Calculated properties

| Compound | Symmetry | System | Theory | Remark | Result |
|---|---|---|---|---|---|
| Ta3B | Pmmn | compare: mixture | BEEF-vdW against the same mixture relaxed again | - | energy in BEEF-vdW above the mixture of its competing phases 16 meV per atom |
| AuReTiHf | P4/nmm | - | r2SCAN | - | energy of formation -0.4 eV/atom |
| Cr2Se2S | P2_1/m | - | r²SCAN+rVV10 | - | bulk modulus 61 GPa |
| AuGe2BO6 | P1 | non-spin-polarized | r2SCAN | - | density 4.93 g/cm³; cohesive energy 5.08 eV/atom |
| ScPdAuGa | F-43m | - | revTPSS | - | density 10.54 g/cm³; states at Fermi level 0.47 per eV per atom |
| MoYSbO7 | C2/c | - | r²SCAN+rVV10 | - | volume 13 Å³/atom |
| Fe14Ba12O33 | I-4 | - | r²SCAN+U | - | volume 19 Å³/atom |
| Ni3CaSe4 | P-6m2 | - | r2SCAN | - | density 6.02 g/cm³; energy above competing phases 61 meV/atom; cohesive energy 4.05 eV/atom; states at Fermi level 0.04 per eV per atom |
| ZrGa2AgO6 | P2_1/m | - | r2SCAN | the magnetic order is undecided | largest atomic moment 0.45 μB; magnetisation 0.10 T; size of the spin polarisation at Fermi level 100 %; lead of parallel spins over the best other order 2 meV per magnetic atom |
| Al2Mn2Y | I4/mmm | - | r2SCAN | - | largest atomic moment 3.74 μB; magnetisation 0.00 T; size of the spin polarisation at Fermi level 0.00 %; lead of parallel spins over the best other order -150 meV per magnetic atom |
| YB3O6 | P1 | - | r²SCAN+rVV10 | - | net moment 0.0 μB/atom |
| CsAlSn4S10 | P-1 | - | r²SCAN+rVV10 | - | energy of formation -0.8 eV/atom |
| InLi4O2 | R-3m | - | r2SCAN | - | calculated band gap 0.0 eV |
| RuMnO4 | P2_1/c | - | r²SCAN+U | - | energy of formation -1.6 eV/atom |
| BiAuO5S | P-42_1m | - | r²SCAN+rVV10 | - | net moment 0.0 μB/atom |
| ZnRu3MgY | R3m | - | r2SCAN | - | shear modulus 28 GPa; Young's modulus 79 GPa |
| Al2Si2O7 | C2/m | - | r2SCAN | - | shear modulus 76 GPa; Young's modulus 202 GPa |
| HgW3O9 | P63cm | - | HSE06 | - | calculated least direct gap 0.95 eV; calculated band gap with spin-orbit coupling 0.76 eV; density 8.15 g/cm³ |
| PtRhMn2 | Pmmm | - | r2SCAN | - | calculated band gap 0.0 eV |
| Zr3P4S14 | C2/m | - | r²SCAN+rVV10 | - | shear modulus 11 GPa; Young's modulus 26 GPa |
| In3ScS6 | P-31m | - | r²SCAN+rVV10 | - | net moment 0.0 μB/atom |
| GaHg5P2O | Pna2_1 | - | r²SCAN+rVV10 | - | volume 22 Å³/atom |
| Nb2TaFeO6F6 | R-3 | - | r²SCAN+U+rVV10 | - | density 4.85 g/cm³ |
| ordered HgSn0.5Si0.5As2 | I-4 | (102) surface plane | r²SCAN+rVV10 | - | surface energy 0.7 J/m2 |